Calculated properties

Crystal	System	Theory	Cell volume per atom [Å^3/atom]
rhombohedral BiAlO3	2.5 GPa, relaxed from R3c	GGA-PBE	11.2